Calculated properties

gaseous GaMeF, name: fluoro(methyl)gallium; binary-encounter-Bethe (BEB) theory on G0W0 levels//ωB97X-D3(BJ) (remark: not checked against measurements); electron-impact ionization rate coefficient (Maxwellian electrons, kT = 2 eV) 2.1e-16 m³/s; electron-impact ionization rate coefficient (Maxwellian electrons, kT = 3 eV) 1.5e-15 m³/s; electron-impact ionization rate coefficient (Maxwellian electrons, kT = 5 eV) 9.2e-15 m³/s; electron-impact ionization rate coefficient (Maxwellian electrons, kT = 10 eV) 4.8e-14 m³/s